Simulation summary

With r2SCAN meta-GGA, we obtain for Co15Mn2Y2(21-31) surface [R-3m, no. 166] a surface energy of 2.2 J/m². Calculations on GeAsSe(001) surface [Pnna, no. 52] with r²SCAN+D4 yield a surface energy of 0.1 J/m². With r²SCAN+rVV10, we obtain for BiPd2Sb(11-22) surface [P-6m2, no. 187] a surface energy of 1.0 J/m². Calculations on Nb3B4(001) surface [Immm, no. 71] with r2SCAN meta-GGA yield a surface energy of 3.2 J/m². Calculations on the (10-10) surface of NbW8 [R-3] with r2SCAN meta-GGA yield a surface energy of 3.4 J/m². With r²SCAN+rVV10, we obtain for the (0001) surface of 1T-RhTe2 [P-3m1] a surface energy of 0.4 J/m². With r2SCAN meta-GGA, we obtain for Al2ZnV(111) surface [P4/mmm, no. 123] a surface energy of 1.2 J/m². With r2SCAN meta-GGA, we obtain for ScGdO3(10-10) surface [P6_3cm, no. 185] a surface energy of 1.2 J/m². With r2SCAN meta-GGA, we obtain for Sn4Ru4GdSb2(110) surface [I-42m, no. 121] a surface energy of 1.4 J/m². With r2SCAN meta-GGA, we obtain for BaLiBS3(10-1) surface [P2_1/c, no. 14] a surface energy of 0.3 J/m². With r²SCAN+rVV10, we obtain for Nb2SrKO6(110) surface [P4/mmm, no. 123] a surface energy of 1.3 J/m². Calculations on Sn3Pd2Ce(101) surface [Pbcm, no. 57] with r2SCAN meta-GGA yield a surface energy of 0.9 J/m². With r²SCAN+rVV10, we obtain for the (310) surface of MnSnI4 [C2/m] a surface energy of 0.2 J/m². With r²SCAN+rVV10, we obtain for CdDyCsTe3(010) surface [Cmcm, no. 63] a surface energy of 0.3 J/m². Calculations on the (110) surface of Sr3CdS4 [P-43m] with r2SCAN meta-GGA yield a surface energy of 0.5 J/m². Calculations on the (331) surface of Ho2Ge2O7 [Fd-3m] with r2SCAN meta-GGA (remark: may be polar) yield a surface energy of 1.6 J/m².